Simulation summary

ωB97X-D3(BJ) gives gaseous Mg(OH)(Me-amd) (name: (N,N'-dimethylacetamidinato)(hydroxo)magnesium) a distance between Mg and O of 1.777 Å, a length of the shortest bond between central Mg and ligand N of 2.029 Å, a center-to-ligand d<sub>max</sub>(Mg–N) of 2.035 Å, a θ(N–Mg–N) of 67 deg, a smallest ∠(N–Mg–O) of 146 deg and a maximum bond angle θ(N-Mg-O) of 147 deg.